With revTPSS, we obtain for KRb2Ag3O6 in P2/m (remark: doubtful: it includes the strain energy of another functional's geometry) an energy of mixing from RbAgO2 and KAgO2 in the Pmmm structure of 2.019 meV/atom.